Calculated properties

crystal & space group & case & functional & mean sizes of spin moments in atomic spheres (Fe) [μB] \\
\hline
Fe$_x$Zn$_{1-x}$Ta$_2$O$_6$ (x = 0.5) & #136 & randomly mixed alloy & r2SCAN+U & 3.48 \\